CdCl2-type CoCl2 [R-3m], sheet, 2 layers by MS2 → net spin moment 1.00 μB per atom